DFT results

At the r2SCAN on r2SCAN+rVV10 geometries level, an O atom (bonded to O and Si of the surface) of adsorbed atomic O on α-cristobalite SiO<sub>2</sub>(101) with 4.9 Si-H sites per nm² (adsorbed at a surface density of 0.61 × 10¹⁴ per cm²) (remark: at best metastable, as a reacted form is lower; a bond of the surface opens) shows a Q<sub>Bader</sub> of O (ground state) of -0.82 e. According to r2SCAN, a C–Hf defect pair (CO–HfAl) in corundum (Al<sub>2</sub>O<sub>3</sub>) (charge state -1) has a Bader charge of one O atom 3.1 Å from the defect center (higher value of the 2 types at that distance) of -1.61 e, an avg. Bader charge (2 O sites, 3.2 Å from defect center) of -1.68 e, a Bader effective charge of an individual O atom at a distance of 3.6 Å from the defect center of -1.68 e and a Bader effective charge of an individual O atom at a distance of 3.7 Å from the defect center of -1.68 e. According to r2SCAN on r2SCAN+rVV10 geometries, a surface O atom (bonded to 2 Hf, and to O of the adsorbate; level with the adsorbate-free surface's top heavy atom) beside adsorbed atomic O on HfO<sub>2</sub>(001) (monoclinic, fluorinated, bridging F: 7.6 nm⁻²) (adsorbed at a surface density of 0.95 × 10¹⁴ per cm²) (remark: one of several forms of this termination; the surface is metastable, as it has a lower form; less sure, as electrons probably drifted into a level that the hole pulls down) has a final-state partial charge on O from Bader analysis, including the charge of the core hole of -0.35 e. According to r2SCAN on r2SCAN+rVV10 geometries, a surface O atom (bonded to H and 2 Ti; 1.2 Å below the adsorbate-free surface's top heavy atom) beside intact adsorbed MoF6 on TiO<sub>2</sub>(001) (anatase, hydroxylated, terminal OH at 4.7 nm⁻²) (adsorbed at a surface density of 0.78 × 10¹⁴ per cm²) (remark: the real surface's full reconstruction is left out; at best metastable, as a reacted form is lower) has a Q<sub>Bader</sub> of O (ground state) of -1.25 e and a final-state partial charge on O from Bader analysis, including the charge of the core hole of -0.83 e. According to r2SCAN, Al on Hf's site next to Ga on Hf's site in HfZrO4 (Pc) (polar orthorhombic phase, Hf and Zr in alternate (001) planes, charge -2) has a Bader effective charge of an individual O atom at a distance of 3.8 Å from the defect center of -1.31 e, a Bader effective charge of an individual Hf atom at a distance of 4.3 Å from the defect center of 2.65 e and a Bader effective charge of an individual Zr atom at a distance of 5.3 Å from the defect center of 2.66 e. According to r2SCAN, a Ca–F defect pair (Ca<sub>Zr</sub>–F<sub>i</sub>) in monoclinic ZrO<sub>2</sub> (charge -3, atom: O with 3 Zr at 1.99 to 2.86 Å, 1 Ca at 2.35 Å, 1 F at 2.39 Å and 1 O at 2.43 Å, 2.3 Å from the defect) has a QTAIM atomic charge of O in the ground state of -1.28 e and a shift in the QTAIM atomic charge of O from its value in the defect-free crystal of 0.02 e. At the r2SCAN on r2SCAN+rVV10 geometries level, a surface O atom (bonded to H and 2 Sn; level with the adsorbate-free surface's top heavy atom) beside reacted acetic acid (split into C2H3O2 (on Sn) and H (on O)) on clean (110) face of SnO<sub>2</sub> in the rutile structure (adsorbed at a surface density of 0.78 × 10¹⁴ per cm²) (remark: other products may be lower) shows a Q<sub>Bader</sub> of O (ground state) of -1.28 e and a final-state partial charge on O from Bader analysis, including the charge of the core hole of -0.97 e. At the r2SCAN on r2SCAN+rVV10 geometries level, an O atom (bonded to 4 Cu of the surface) of adsorbed atomic O on bare Cu(100) surface (adsorbed at a surface density of 0.99 × 10¹⁴ per cm²) shows a Q<sub>Bader</sub> of O (ground state) of -1.06 e, a final-state partial charge on O from Bader analysis, including the charge of the core hole of -0.76 e and a ΔN<sub>Bader</sub> of the adsorbate (core-hole state minus ground state, overestimates charge transfer) of 0.70. According to r2SCAN on r2SCAN+rVV10 geometries, an O atom (in C4H10AlO; bonded to C and Al) of reacted AlMe2(OiPr) (split into C4H10AlClO (with Cl from the slab, with no bond to the surface) and CH3 (on Si)) on Si(111), with one Cl on each top Si atom (coverage 0.87 per nm²) (remark: other products may be lower) has a Q<sub>Bader</sub> of O (ground state) of -1.41 e, a final-state partial charge on O from Bader analysis, including the charge of the core hole of -0.79 e and a ΔN<sub>Bader</sub> of the adsorbate (core-hole state minus ground state, overestimates charge transfer) of 0.15. According to r2SCAN on r2SCAN+rVV10 geometries, a surface O atom (bonded to H and Si, and to Al of the adsorbate; donating an H bond to O; 0.1 Å above the adsorbate-free surface's top heavy atom) beside intact adsorbed AlMe3 on 4H-SiC(0001) surface whose top silicon atoms each carry one chemisorbed OH (adsorbed at a surface density of 1.02 × 10¹⁴ per cm²) (remark: an idealized termination) has a Q<sub>Bader</sub> of O (ground state) of -1.57 e and a final-state partial charge on O from Bader analysis, including the charge of the core hole of -1.15 e. At the r2SCAN level, La-site Ti (TiLa) in hexagonal La<sub>2</sub>O<sub>3</sub> (charge state -1) (remark: the ground state's spin is unsure) shows an avg. Bader charge (2 O sites, 1.9 Å from defect center) of -1.36 e, an avg. Bader charge (2 O sites, 2.0 Å from defect center) of -1.39 e, an avg. Bader charge (4 La sites, 3.3 Å from defect center) of 2.04 e, a Bader effective charge of an individual O atom at a distance of 3.3 Å from the defect center of -1.34 e, an avg. Bader charge (2 O sites, 3.7 Å from defect center) of -1.42 e and a Bader effective charge of an individual O atom at a distance of 3.8 Å from the defect center of -1.37 e. At the r2SCAN on r2SCAN+rVV10 geometries level, an O atom (in C2H7O3Sn; bonded to H and Sn) of the adsorbed product of the step O-Sn(OMe)3* + H2O → O-Sn(OH)(OMe)2* + MeOH (earlier: Sn(OMe)4 monomer binds at O-H and loses OMe as MeOH) on hydroxylated wurtzite ZnO(0001) (5.6 bridging OH/nm²) (adsorbed at a surface density of 0.92 × 10¹⁴ per cm²) (remark: the slab has an unscreened polarization field; the product may have lower forms) shows a Q<sub>Bader</sub> of O (ground state) of -1.25 e, a final-state partial charge on O from Bader analysis, including the charge of the core hole of -0.75 e and a ΔN<sub>Bader</sub> of the adsorbate (core-hole state minus ground state, overestimates charge transfer) of 0.26. According to r2SCAN, a La–P defect pair (LaHf–PSi) in hafnon (HfSiO<sub>4</sub>) (charge state -2) has a Bader effective charge of an individual O atom at a distance of 0.5 Å from the defect center of -1.47 e, a Bader effective charge of an individual O atom at a distance of 2.2 Å from the defect center of -1.47 e, a Bader effective charge of an individual O atom at a distance of 2.4 Å from the defect center of -1.46 e, a net Bader charge of one oxygen atom located 2.7 Å from the center of the defect, for the lower-valued of 2 kinds of site there of -1.50 e, a Bader charge of one O atom 2.7 Å from the defect center (higher value of the 2 types at that distance) of -1.21 e and a Bader effective charge of an individual O atom at a distance of 2.9 Å from the defect center of -1.44 e. At the r2SCAN on r2SCAN+rVV10 geometries level, an O atom (in C2H7O3Sn; bonded to C and Sn, and to In of the surface) of the adsorbed product of the step O-Sn(OMe)3* + H2O → O-Sn(OH)(OMe)2* + MeOH (earlier: Sn(OMe)4 monomer binds at O-H and loses OMe as MeOH) on amorphous InGaZnO<sub>4</sub> with 6.9 OH groups/nm² (adsorbed at a surface density of 0.86 × 10¹⁴ per cm²) (remark: one small patch, and a learned potential made the glass; the surface is metastable, as it has a lower form; the product may have lower forms) shows a Q<sub>Bader</sub> of O (ground state) of -1.21 e, a final-state partial charge on O from Bader analysis, including the charge of the core hole of -0.72 e and a ΔN<sub>Bader</sub> of the adsorbate (core-hole state minus ground state, overestimates charge transfer) of 0.25. At the r2SCAN level, an O atom (bonded to 3 Hf at 2.02 to 2.26 Å; 2.4 Å from the defect's centre; 4.5 Å into the monoclinic HfO2(010) from the electrode's outer plane) at an O vacancy (4.4 Å into the monoclinic HfO2(010) from the electrode's outer plane) in a stack of TiN(001)/m-HfO<sub>2</sub>(010)/TiN(001) stack (remark: one small model of the interface; the stack has a lower, rebuilt form) shows a topological (Bader) charge of O in the ground state of -1.36 e and an electron gain on the core-hole atom in bands within about 1 eV of the Fermi level of 0.00. At the r2SCAN level, a single O atom inserted into amorphous ZrB<sub>2</sub> (in one cell, at the highest saddle of the easiest endless path, with nearby atoms B 1.49, Zr 2.08, Zr 2.11, Zr 2.15 Å away) (remark: a learned potential made the glass) shows a Bader charge on O of -1.55 e, an approximate partial volume of O of 8.2 Å^3 and a largest displacement of any host atom (here B) of 0.68 angstrom.